First-principles data

formula, symmetry, case, functional, remark, result
Ga4Sb3As, "I-42m, #121", H interstitial defect, DD-RSH-CAM, -, (+1/-1) CTL above the VBM 0.51 eV; (+1/-1) CTL below the CBM 0.43 eV
NbAlBa2O6, "Fm-3m, #225", Mn at the Nb position, r2SCAN with HSE06 band edges, -, (-1/-2) CTL above the VBM 3.00 eV; (-1/-2) CTL below the CBM 1.49 eV
Y2Hf2O5Se2, I4/mmm, "N on O's site, site 8g at 0 0.5 0.1", r2SCAN with HSE06 band edges, further charges may be stable, (0/-1) CTL above the VBM 0.28 eV; (0/-1) CTL below the CBM 2.82 eV
Te2SO7, "Pmn21, #31", Nb at the Te position, r2SCAN+rVV10 with HSE06 band edges, further charges may be stable, (+1/-1) CTL above the VBM 3.05 eV; (+1/-1) CTL below the CBM 1.91 eV; (-1/-3) CTL above the VBM 3.42 eV; (-1/-3) CTL below the CBM 1.53 eV
BeGeAs2, I-42d, Be vacancy, DFT-HSE06, -, (-1/-2) CTL above the VBM 0.56 eV; (-1/-2) CTL below the CBM 0.73 eV
HfTl2Se3, "P21/m, #11", Gd at the Hf position, r2SCAN+rVV10 with HSE06 band edges, 4f levels left out, (0/-1) CTL above the VBM 0.01 eV; (0/-1) CTL below the CBM 1.02 eV
I-WCu2S4, -, W-on-S antisite defect, r2SCAN+rVV10 with HSE06 band edges, further charges may be stable, (+1/0) CTL above the VBM 0.98 eV
BiAsO4, P21/c, W on As's site, r2SCAN with HSE06 band edges, -, (+1/-1) CTL above the VBM 3.13 eV; (+1/-1) CTL below the CBM 1.69 eV